paraelectric antimony sulphoiodide | r2SCANh (remark: from a calculation that gave no moduli) | elastic stiffness constant C11: 20.0 GPa | elastic stiffness constant C12: 5.9 GPa | elastic stiffness constant C13: 5.8 GPa | elastic stiffness constant C33: 20.3 GPa | elastic stiffness constant C44: 12.8 GPa | elastic stiffness constant C66: -1.5 GPa
MgIn2S4 (Imma) | PBE+D3 (remark: in the model cell's axes, which needn't be the real crystal's) | elastic stiffness constant C11: 122 GPa | elastic stiffness constant C12: 37.0 GPa | elastic stiffness constant C13: 62.5 GPa | elastic stiffness constant C33: 90.4 GPa | elastic stiffness constant C44: 38.3 GPa | elastic stiffness constant C66: 13.9 GPa